Computed values

LiLa2Ir3 intermetallic (R-3m, no. 166); DFT-PBE; V/N 19.0 Å³/atom
silicon containing 10^19.75 Ga atoms/cm³ and 10^16 P atoms/cm³, heat-treated at 600 °C following growth in a 10^−4 bar hydrogen ambient at 1100 °C; r2SCAN (remark: in holes, at the solubility limit); log10 of the maximum achievable doping in cm⁻³ 20.39
TaC electrode on a bilayer dielectric of 2.4-nm-thick HfO2 and 0.7-nm-thick SiO2 with 2 carbon and 1 nitrogen atoms in the oxygen plane; LDA; threshold voltage 0.437 V; channel carrier density n_s 3.39 10¹²/cm²; effective work function 4.65 eV; interfacial work of separation 8.92 J m⁻²
dolomite-type barium titanium borate (R-3, no. 148); hybrid DFT (HSE06); calculated electronic band gap 4.23 eV
indium zirconium fluoride (InZrF7) (P21, no. 4); r2SCAN+rVV10; energy separation between the highest and second-highest valence bands at the VBM k-point 0.10 eV; minimum interband spacing to the next-higher band over near-edge electron states 0.00 eV; smallest energy separation to the next band among states near the valence band maximum 0.00 eV; absolute CBM offset between spin channels 0.00 eV; absolute VBM offset between spin channels 0.00 eV
calcium osmium silicide (CaOsSi3) (I4mm, no. 107), (100) slab; DFT (r2SCAN); E_surf 1.22 J m⁻²
rubidium actinium molybdenum oxide (RbAcMo2O8) (I-4, no. 82); DFT (r2SCAN); calculated electronic band gap 4.06 eV
NaLiScO2F (P3m1, no. 156); DFT (r2SCAN); magnetic moment per atom 0.00 μB per atom